Simulation summary

At the r²SCAN level, O at the N position (ON) (next to 1 B) in La2YNi2B2N3 in I4/mmm (1 out of 15) shows a substitution energy of -2.41 eV. According to r²SCAN, Li2AlGaTeSe3 in P1 has a formation energy of -1.07 eV/atom. At the r²SCAN level, the (100) surface of SrAu2ZnGa in I-4m2 (12.9 Å film) shows a surface energy of 0.91 J/m2. According to GGA-PBEsol, Ta2Co in I4/mcm has a density of states within about 0.4 eV of the Fermi level of 0.913 states/eV per atom.